Calculated properties

Crystal	Case	Functional	Remark	Result
Y,Cl-codoped polar orthorhombic ZrO2 (Pca2₁) with Y on 3.12% of cation sites and Cl on 1.56% of anion sites	stress-free, one Zr31YO63Cl SQS, homogeneous ferroelectric reversal, oxygen shifting across the cation planes via the Pbcm phase	HSE06 on r2SCAN+rVV10 geometries	-	theoretical electronic band gap (at the transition state) 5.36 eV
polar orthorhombic (Pca21) Hf0.5Zr0.5O2 with Y on 12.5% of the cation sites and compensating vacancies on 3.12% of the O sites	(001) film at -2% biaxial strain, one quasi-random Hf14Zr14Y4O62 cell, lowest unconstrained path found for polarization reversal in 32 formula units	HSE06 on r2SCAN+rVV10 geometries	-	theoretical electronic band gap (at the transition state) 5.21 eV
anatase TiO2 supercell of 16 formula units with 1 Lu and 1 Ta substituting for Ti	lowest-energy configuration found, zero stress, space group Pm	DFT (PBEsol)	not checked against measurements; 4f levels left out	theoretical electronic band gap 2.15 eV
superlattice of alternating (111) layers of perovskite BaTiO3 and BaSnO3	R-3m symmetry, alternating blocks of 2 and 2 cation planes, mechanically free	DFT (PBEsol)	not checked against measurements	theoretical electronic band gap 2.48 eV
Pca2₁ HfO2 with an uncompensated oxygen-vacancy concentration of 3.12% of the O sublattice	(111) film, 0% biaxial strain, Hf32O62 supercell, uniform switching with O crossing the cation planes via Pbcm	HSE06 on r2SCAN+rVV10 geometries	-	theoretical electronic band gap (at the transition state) 2.60 eV
polar orthorhombic Hf0.5Zr0.5O2 (space group 29) with cation-site Sr at 3.12% and compensating O vacancies on 1.56% of the O sublattice	in-plane cell vectors of the polar phase's (111) plane scaled by -2% biaxial strain, own orientation of lowest energy, one special quasi-random Zr16Hf15SrO63 cell	HSE06 on r2SCAN+rVV10 geometries	not checked against measurements	theoretical electronic band gap (counting any defect levels) 5.21 eV
polar orthorhombic (Pca21) HfO2 with Y on 6.25% of the cation sites and compensating vacancies on 1.56% of the O sites	clamped to the polar phase's (001) plane at +2% biaxial strain, in its own lowest orientation, one quasi-random Hf30Y2O63 cell	HSE06 on r2SCAN+rVV10 geometries	not checked against measurements	theoretical electronic band gap (counting any defect levels) 5.01 eV
bilayer of GaSe-type Ga2SSe (Se-Ga-Ga-S from the bottom) on SnS2 in AbC AbbA stacking	atomic planes listed from the bottom, A/B/C for anions, layers strained to share one in-plane unit cell	HSE06 on r2SCAN+rVV10 geometries	not checked against measurements	theoretical electronic band gap 1.44 eV